First-principles data

Al on Ga's site next to a vacancy of O in InGaZnO4 (P2/m) (Ga and Zn ordered in rows, charge 0, on the O site with 2 Ga at 1.88 to 2.15 Å and 2 Zn at 1.97 Å, atom: O with 1 Al at 1.76 Å, 2 Zn at 2.00 to 2.01 Å and 1 Ga at 2.23 Å, 1.8 Å from the defect) was studied in r2SCAN ΔSCF (remark: such values missed their lab check), where its O 1s BE shift referenced to the same crystallographic site in the pristine host equals -0.03 eV, its ΔEB(O 1s) relative to the perfect-crystal O site average equals 0.05 eV, its initial-state O 1s binding-energy shift with respect to the corresponding site in the pristine crystal equals -0.09 eV and its core-hole screening component of the oxygen 1s XPS chemical shift vs. the same crystallographic site in the defect-free crystal equals 0.06 eV.
Within HSE06 ΔSCF on r2SCAN+rVV10 geometries, an O atom (in ClHHfO; bonded to H and Hf) of the adsorbed product of the step (O)2HfCl2* + H2O → (O)2HfCl(OH)* + HCl (earlier: HfCl4 binds at O-H and loses Cl as HCl, then the grafted group loses Cl as HCl to another O-H) on amorphous SiO2 with 4.1 OH per nm² (coverage 0.69 per nm²) (remark: not checked against measurements; one small patch, and a learned potential made the glass; the surface is metastable, as it has a lower form; the product may have lower forms) is found to have an oxygen 1s core-electron binding energy shift (ΔCEBE) from O bonded to 2 H in gaseous H2O of -1.98 eV.
An O atom (bonded to 2 Si at 1.63 Å with an angle of 127°; 2.7 Å from the defect's centre; 2.9 Å into the amorphous SiO2 from the interface) at a Si dangling bond (backed by three Si, a model of the Pb1 centre) with added OH (charge 0; 0.5 Å into the amorphous SiO2 from the interface) in a stack of SiO2/Si(001) was studied in HSE06 ΔSCF (remark: atoms' shifts narrowly missed their lab check; one small model of the interface), where its O 1s BE shift vs. the same atom without the defect equals 0.29 eV.
An O atom (neighbours Zn at 2.01 Å (which has 3 O), Zn at 2.07 Å (4 O), Zn at 2.15 Å (4 O), In at 2.16 Å (5 O); 1.75 Å from the defect) at an O vacancy holding one H (charge +1; as H on metal; the missing O was bonded to 1 In and 3 Zn; nearest metals Zn at 1.7 Å, In at 2.1 Å, Zn at 2.2 Å, Zn at 2.5 Å and Zn at 3.1 Å) in amorphous In-Zn mixed oxide with a molar In-to-Zn ratio of 1:3 was studied in HSE06 ΔSCF on r2SCAN geometries (remark: not checked against measurements; a learned potential made the glass; without the cell's charged background, about 0.2 eV higher per unit of positive charge), where its ΔEB(O 1s) with respect to the pristine-film O average equals 0.36 eV.
An O atom (bonded to 2 Ti at 1.85 to 2.08 Å and 1 Hf at 2.06 Å; 2.4 Å from the defect's centre; 1.5 Å outside the electrode's outer plane) at interstitial F (2.5 Å into the amorphous HfO2 from the electrode's outer plane) in a stack of TiN(001)/a-HfO2/TiN(001) MIM structure with 5.2 added oxygen atoms per nm² was studied in PBEsol ΔSCF on r2SCAN geometries (remark: atoms' shifts narrowly missed their lab check; one small model of the interface; the stack has a lower, rebuilt form; includes a wider rearrangement of the stack; atoms move off their sites), where its O 1s BE shift vs. the same atom without the defect equals -0.64 eV, its initial-state part of the defect-induced O 1s BE shift (same atom, with vs. without the defect) equals -0.40 eV and its final-state relaxation contribution to the O 1s BE shift vs. the same atom with no defect equals -0.24 eV.
An O atom (bonded to 2 Al at 1.73 to 1.74 Å with an angle of 138°; 4.9 Å from the defect's centre; 1.8 Å into the amorphous Al2O3 from the interface) at an O vacancy (charge +2; 2.8 Å into the amorphous In3GaZn2O8 from the interface) in a stack of amorphous In3GaZn2O8 capped with amorphous Al2O3 was studied in r2SCAN ΔSCF on HSE06 geometries (remark: atoms' shifts narrowly missed their lab check; one small model of the interface; includes a wider rearrangement of the stack; atoms move off their sites; includes this model's interface dipole), where its O 1s binding energy shift relative to the average inside the defect-free amorphous In3GaZn2O8 equals 0.53 eV.
An O atom (bonded to 3 Si at 1.69 to 1.75 Å; 4.0 Å from the defect's centre; 0.4 Å into the amorphous SiO2 from the interface) at an O vacancy (charge +2; 2.7 Å into the amorphous SiO2 from the interface) in a stack of SiO2 on Si3N4 was studied in r2SCAN ΔSCF on HSE06 geometries (remark: atoms' shifts narrowly missed their lab check; one small model of the interface), where its O 1s BE shift vs. the same atom without the defect equals 3.27 eV.
An O atom (in OH; bonded to H, and to 3 Cu of the surface) of reacted H2O2 (split into 2 × OH (on Cu)) on clean Cu(111) (1.14 nm⁻² coverage) was studied in RPBE ΔSCF on r2SCAN+rVV10 geometries (remark: not checked against measurements; other products may be lower), where its O 1s BE shift from O bonded to H and O in H2O2 vapor, with the adsorbate-free surface's WF added equals -5.07 eV.
An O atom (in CHO2; bonded to C, and to Hf of the surface; one of 2 alike) of reacted HCOOH (split into CHO2 (on Hf) and H (on O)) on surface-hydroxylated m-HfO2(-111) (2.3 OH_t and 2.3 OH_br per nm²) (0.76 nm⁻² coverage) was studied in r2SCAN ΔSCF on r2SCAN+rVV10 geometries (remark: not checked against measurements; other products may be lower), where its O 1s binding energy shift relative to O bonded to C in gas-phase HCOOH equals -1.39 eV, its initial-state term of ΔEB(O 1s) relative to O attached to C in HCOOH gas equals 0.61 eV and its final-state effect on the O 1s core-electron binding energy shift from O bonded to C in gaseous HCOOH equals -2.00 eV.
An O atom (bonded to C and Si, and to Al of the surface) of intact adsorbed SiMe3(OMe) on OH-terminated amorphous Al2O3 (7.2 OH nm⁻²) (0.90 nm⁻² coverage) was studied in PBEsol ΔSCF on r2SCAN+rVV10 geometries (remark: not checked against measurements; one small patch, and a learned potential made the glass; the surface is metastable, as it has a lower form), where its core-level O 1s binding-energy shift (relative to O bonded to C and Si in gaseous SiMe3(OMe)) equals 0.91 eV.
Within LAK ΔSCF on r2SCAN geometries, an O atom (of a hydroxyl; neighbours Ga at 1.86 Å (which has 4 O), Ga at 1.90 Å (5 O); H at 0.983 Å; 0.98 Å from the defect) at interstitial H (charge +1; as a hydroxyl; nearest metals Ga at 2.4 Å, Ga at 2.6 Å, Ga at 2.6 Å, Ga at 2.8 Å and Ga at 3.4 Å) in amorphous Ga-Zn mixed oxide with a molar Ga-to-Zn ratio of 5:1 (remark: a learned potential made the glass; includes a lasting rearrangement of the glass; without the cell's charged background, about 0.2 eV higher per unit of positive charge) is found to have a ΔEB(O 1s) with respect to the pristine-film O average of 1.45 eV.
An O atom (neighbours Ga at 1.90 Å (which has 3 O), In at 2.07 Å (5 O), In at 2.33 Å (6 O), In at 2.40 Å (5 O); 2.42 Å from the defect) at an O vacancy (charge 0; the missing O was bonded to 2 In and 1 Ga; nearest metals Ga at 1.6 Å, In at 1.8 Å, In at 1.9 Å, In at 3.1 Å and Ga at 3.3 Å) in amorphous In-Ga-Zn oxide (In:Ga:Zn = 4:2:3) was studied in LAK ΔSCF on r2SCAN geometries (remark: not checked against measurements; a learned potential made the glass), where its ΔEB(O 1s) with respect to the pristine-film O average equals 0.33 eV.